Computed values

Crystal  Space group  System  Theory  Remark  Result
F-43m InSb containing 9.0×10²⁰ cm⁻³ of Se_Sb defects (6.25% of Sb sites)  -  neutral dopants in a periodic supercell, lattice constants fixed at the undoped r2SCAN+rVV10 values, without SOC  r2SCAN  not checked against measurements  Fermi level relative to the conduction band minimum in the rigid-band model of the undoped host with the same number of electrons 1.082 eV; g(E_F) of the undoped host in the rigid-band model at equal electron concentration 4.1e+21 per eV per cm³
θ-Al2O3  C2/m  F on O's site next to N on O's site, charge -1, spin 1/2, on the O site with 3 Al at a mean 1.83 Å and the O site with 4 Al at a mean 1.93 Å, about C1 symmetry, nucleus: O with 3 Al at 1.77 to 1.79 Å, 1.77 Å from the atom with the most spin  HSE06  this charge is never the stable one  smallest-magnitude principal value of the ¹⁷O hyperfine tensor -150 MHz; principal component of A(¹⁷O) with the second-largest magnitude -152 MHz; ¹⁷O HFC principal value A_ii (greatest in magnitude) -186 MHz; core-polarization contribution to the ¹⁷O isotropic hyperfine coupling constant 6.14 MHz
nitrogen on the oxygen site with added hydrogen near the interface of a-Al₂O₃ on a-InGaZnO₄  -  distance from interface 2 into the amorphous InGaZnO₄: 2.7 Å  r2SCAN  one site in one model; the defect moves or rebonds away from this site; an unsure charge correction; the passivant doesn't stay bonded at the defect; includes a wider rearrangement of the stack; its depth differs with its charge; not checked against measurements  binding energy with respect to atomic H (positive = exothermic binding) at E_F = E_V + E_g/2 of amorphous InGaZnO₄ 3.21 eV
HCO adsorbed on Rh(211) precovered with hexafluoroacetylacetonate at 1.7 per nm²  -  1.78 nm² cell, hfac: hexafluoroacetylacetonate  optB88-vdW//rev-vdW-DF2  the same calculation in rev-vdW-DF2 missed its lab check on clean surfaces; the layer has a lower arrangement that the search missed; the search may have missed a lower arrangement of the layer; the clean surface's cell may differ in width  ΔE_ads relative to the clean surface (positive = weaker adsorption) -0.18 eV
h-boron nitride  P6₃/mmc  defect pair of N on the B site and B-site Mg, at the measured lattice, charge +2, spin 1/2, about C1 symmetry, nucleus: N with 3 B at 1.44 to 1.46 Å, 2.41 Å from the atom with the most spin  r2SCAN on HSE06 geometries  in a test radical the isotropic part was over 25% off the all-electron value  isotropic hyperfine parameter A_iso of ¹⁴N 8.24 MHz; ¹⁴N dipolar HFCC A_dip (A∥ = A_iso + 2A_dip) 3.02 MHz
ZnEt2 adsorbed on fluorinated rutile SnO2(110), with 4.7 terminal F and 4.7 bridging F per nm²  -  coverage 0.78 per nm², reacted: its Zn on 2 F and 1 O, rearranged, and in the adsorbate 2 Zn-C bonds opened and 1 Zn-H and 1 C-C bonds formed  r2SCAN+rVV10  not checked against measurements; electrons probably enter the slab's conduction band, so it's sensitive to the cell and method; depends on the slab's thickness; other products may be lower  reactive adsorption energy relative to the gas-phase molecule (negative = exothermic) -2.58 eV
platinum dialuminide  Fm3̄m  CaF2 prototype, biaxial strain ε_xx = ε_yy > 0 with σ_zz = 0, z normal to (111)  PBEsol  past the first instability in r2SCAN  in-plane Cauchy stress (σ_1 + σ_2)/2 under 20% biaxial strain 23.0 GPa; in-plane Cauchy stress (σ_1 + σ_2)/2 under 22% biaxial strain 17.3 GPa
hydroxylated (1̄11) surface of monoclinic HfO₂ with 2.3 terminal and 2.3 bridging OH groups per nm²  -  surface O atom (bonded to 2 Hf, and to Zr of the adsorbate; 0.7 Å below the adsorbate-free surface's top heavy atom) beside the adsorbed product of the step O-H* + O-Zr(NMe2)3* → (O)2Zr(NMe2)2* + HNMe2 (earlier: Zr(NMe2)4 binds at O-H and loses NMe2 as HNMe2), θ = 0.76 nm⁻²  r2SCAN on r2SCAN+rVV10 geometries  the product may have lower forms  ground-state Bader charge of O -1.29 e; Q_Bader of O (final state, incl. core-hole charge) -0.79 e
adsorbate-free Cu(100) surface  -  ordered monolayer of the alcohol C8H18O (R-OH → RO* + ½ H2, R = octyl)  r2SCAN+rVV10 on rev-vdW-DF2 geometries  not checked against measurements; a small difference, which magnifies errors  energy change per molecule added on taking the packing density from 3.94 to 4.51 per nm² (negative if energy is released) -1.4 eV; energy change per molecule added on taking the packing density from 4.51 to 5.26 per nm² (negative if energy is released) -1.4 eV
amorphous phase of In-Ga-Zn-O with 5:1:6 cation stoichiometry  -  O atom (bonded to 1 In and 3 Zn; 3.21 Å from the defect) at an O vacancy holding one H (charge -1; as H on metal; the missing O was bonded to 1 In and 2 Zn; nearest metals Zn at 1.9 Å, Zn at 2.0 Å, In at 2.4 Å, In at 2.7 Å and Zn at 2.8 Å)  LAK on r2SCAN geometries  such values missed their lab check; a learned potential made the glass; metals trap two of the electrons, and in HSE06 such forms are almost never as stable as charge +1; the sign means little, as η is near 1  electric quadrupole coupling constant C_Q of the O-17 nucleus 1.33 MHz
OH-terminated α-cristobalite SiO₂(101) bearing 4.9 single Si–OH groups per square nanometer  -  C atom (in C12H14Y; bonded to 3 H and C; one of 2 alike) of the adsorbed product of the step O-H* + Y(MeCp)3 → O-Y(MeCp)2* + MeCpH, θ = 0.61 nm⁻²  PBEsol ΔSCF on r2SCAN+rVV10 geometries  its lab check passed, but had no case like this; the product may have lower forms  BE(C 1s) relative to E_vac of the surface prior to adsorption (single-line experimental calibration) 289.98 eV
diffusion of O along the Rh(111)–β-Si₃N₄(0001) coincidence boundary  -  coincidence-site match of 25:3 surface cells, θ = 30°, Si₃N₄ strain 2%, 2%  RPBE  the same calculation in r2SCAN missed its lab check; an idealized interface; metastable, as the host can rebuild around the defect  oxygen interstitial migration energy in the [1̄01] direction 1.59 eV; oxygen interstitial migration energy in the [12̄1] direction 1.59 eV
aluminum at the coherent interface between Ir(111) and Ru(0001)  -  one solute atom per 0.77 nm², with Ru strained 0.5% and 0.5% to fit a 1:1 surface-cell match at 0° rotation  PBEsol  the same calculation in r2SCAN missed its lab check; an idealized interface, with no sites tried inside the Ru; the conductor would break within itself first  ΔW_sep per solute atom (Rice-Wang), solute on the Ir fracture surface, negative for embrittlement -0.32 eV
ordered AlSb₀.₇₅As₀.₂₅  P4̄3m  Al-site Gd, chemically ordered alloy  r2SCAN+rVV10  -  Q_Bader(Gd), q = 0 1.60 e
bare InP(110)  -  surface P atom (bonded to 3 In, and to In of the adsorbate; 0.1 Å below the adsorbate-free surface's top heavy atom; one of 2 alike) beside the adsorbed product of the step InMe3 → InMe2* + Me*, coverage 0.68 per nm²  HSE06 ΔSCF on r2SCAN+rVV10 geometries  its lab check passed, but had no case like this; the product may have lower forms  BE(P 2p3/2) relative to E_vac of the surface prior to adsorption (single-line experimental calibration) 133.30 eV; P 2p3/2 chemical shift referenced to the substrate's own P 2p3/2 line -0.04 eV
HfZrO4  Pc  Sr on Hf's site, polar orthorhombic phase, Hf and Zr in alternate (001) planes, charge -1, spin 1/2, about C1 symmetry, nucleus: Hf with 7 O at 2.03 to 2.26 Å, 2.08 Å from the atom with the most spin  DD-PBE0 on HSE06 geometries  this charge is never the stable one; the isotropic part lacks core polarization  A_iso(¹⁷⁷Hf) -24.4 MHz; ¹⁷⁷Hf anisotropic hyperfine parameter b (A∥ = a + 2b) -0.79 MHz
rutile GeO2 (P42/mnm) with Ta on 4.17% of the Ge sites (1.5×10²¹ cm⁻³)  -  periodic array of neutral dopants, at the undoped r2SCAN lattice, no spin-orbit coupling  TASK on r2SCAN geometries  not checked against measurements  zone-folding-corrected conduction-band group velocity relative to the undoped band's, at the Fermi level that one electron per dopant would give 0.94; spectral weight retained by the unfolded CB at the energy that one electron per dopant would fill it to 94 %; projection of the conduction band onto Ta atoms at the Fermi energy for one electron per dopant atom 1.0 %; contribution of the replaced host atom to the conduction band before doping, at the Fermi level for one electron per dopant 2.4 %
amorphous phase of In-Ga-Zn-O with 2:3:1 cation stoichiometry  -  O atom (bonded to 3 Ga; 2.53 Å from the defect) at an O vacancy (charge +2; the missing O was bonded to 2 In, 1 Ga and 1 Zn; nearest metals In at 2.1 Å, Ga at 2.2 Å, In at 2.3 Å, Zn at 2.6 Å and In at 3.2 Å)  HSE06 on r2SCAN geometries  such values missed their lab check; a learned potential made the glass  electric quadrupole coupling constant C_Q of the O-17 nucleus 4.78 MHz
W(CO)₆/Si(100)-(2×1)-F (one F bonded to each dimer atom)  -  adsorbed without dissociation, 0.85/nm²  rev-vdW-DF2//r2SCAN+rVV10  not checked against measurements  adsorption energy, defined as E(adsorbate/surface) − E(surface) − E(free adsorbate) -0.51 eV
NH₂/NH-terminated β-Si₃N₄(0001) (6.0 NH₂/nm², 6.0 NH/nm²)  -  etch step (*N)2(*NH)SnF + HCl(g) → (*N)2SnClF···*NH2 (HCl adding across the Sn-N back bond (to *NH); Sn in place of the reacting Si atom), lateral cell size: 1.50 nm²  r2SCAN+rVV10  -  d(Sn–Cl) of the new bond in the product 2.46 Å; d(N–H) of the new bond in the product 1.05 Å
O(2×2)/Ru(0001) surface with hcp-site O at 1/4 ML coverage  -  C atom (bonded to H and 2 C) of intact adsorbed Pt(MeCp)Me3, θ = 0.99 nm⁻²  r2SCAN+rVV10  partly dissociated, with a bond stretched by over 18%  height above the topmost non-hydrogen atom of the adsorbate-free surface 2.6 Å
the aqueous cleavage of the Si-O bond of Si(OH)3-OH by water (helped by H2PO4⁻)  -  3 further explicit waters, etchant at 1 mol/L, associative path  LC-ωPBE-D3(BJ)/SMD//B3LYP-D4  this method missed its lab check; the change with temperature is unreliable  decadic logarithm of the Eyring–Polanyi rate per bond in s⁻¹ at 80 °C with etchant at 1 mol dm⁻³ 2.8; decadic logarithm of the Eyring–Polanyi rate per bond in s⁻¹ at 160 °C with etchant at 1 mol dm⁻³ 2.7
interstitial H defect near the a-SiO₂/β-Ga₂O₃ interface with (2̄01) orientation  -  within amorphous SiO₂, 5.9 Å off interface 2, attached to 1 O in charge state q = +1, to 1 Si in charge state q = -1  HISS  one site in one model; includes a wider rearrangement of the stack; not converged with the cell's size; its depth differs with its charge; the same calculation in HSE06 missed its lab check  ε(+1/-1) − E_VBM(β-Ga₂O₃) 4.03 eV
(OH + H)/GaAs(110) at full coverage (one OH atop each surface Ga, one H atop each surface As)  -  band of the bend of OH bonded to Ga (5 modes per cell) at the reacting site before the step O-H* + MoO2Cl2 → O-MoO2Cl* + HCl, slab model with a cell area of 1.4 nm²  PBEsol  not checked against measurements  surface-normal component of the infrared intensity per cell 92 km/mol